CCSD(T)//PBE0-D3(BJ) predicts that the gas-phase reaction HfF3(OH) → HfF2(OH) + F (remark: not checked against measurements) has a bond dissociation enthalpy at 298 K of 673.6 kJ/mol.

ωB97M-V//PBE0-D3(BJ) predicts that the gas-phase reaction Ti(NMe2)3(NEt2) → Ti(NMe2)2(NEt2) + NMe2 (remark: not checked against measurements; unsure, as CCSD(T) disagrees) has a bond dissociation enthalpy at 298 K of 317.1 kJ/mol, a Gibbs free energy of reaction at 298 K and 1 bar of 261 kJ/mol, a Gibbs free energy of reaction at 500 K and 1 bar of 222 kJ/mol and a Gibbs free energy of reaction at 700 K and 1 bar of 183 kJ/mol.

CCSD(T)//PBE0-D3(BJ) gives the gas-phase reaction YCl3(thf) → YCl3 + THF (thf: tetrahydrofuran) (remark: not checked against measurements) a bond dissociation enthalpy at 298 K of 156.7 kJ/mol.

CCSD(T)//PBE0-D3(BJ) gives the gas-phase reaction TiFCl3 → TiCl3 + F a bond dissociation enthalpy at 298 K of 530.0 kJ/mol.

r2SCAN-D4//PBE0-D3(BJ) predicts that the gas-phase reaction Ga(iBu)Cl2 → GaCl2 + iBu (remark: not checked against measurements) has a bond dissociation enthalpy at 298 K of 278.8 kJ/mol.

r2SCAN-D4//PBE0-D3(BJ) gives the gas-phase reaction BEt3 → BEt2 + Et (remark: not checked against measurements) a bond dissociation enthalpy at 298 K of 381.8 kJ/mol.

CCSD(T)//PBE0-D3(BJ) gives the gas-phase reaction WF5(NEtMe) → WF5 + NEtMe (remark: not checked against measurements) a bond dissociation enthalpy at 298 K of 317.7 kJ/mol.

PBE0-D3(BJ) gives the gas-phase reaction SbCl2(NiPr2) → SbCl2 + NiPr2 (remark: not checked against measurements) a bond dissociation enthalpy at 298 K of 223.9 kJ/mol and a reaction entropy change at 298 K, 1 bar of 198 J/(mol K).